First-principles data

crystal	space group	case	method	result
ZnAlSbTe	R3m, #160	temperature: 600, carriers: electrons, doping: 19	phonons at Γ and the response to a field (r2SCAN+rVV10)	DC dielectric constant specified in the AMSET settings 11.1; effective energy of the polar optical phonons 29 meV
Cu13Si2	P-1, #2	-	r2SCAN+rVV10, with independent particles	film extinction coefficient at 193 nm 1.86; n_film(193 nm) 1.48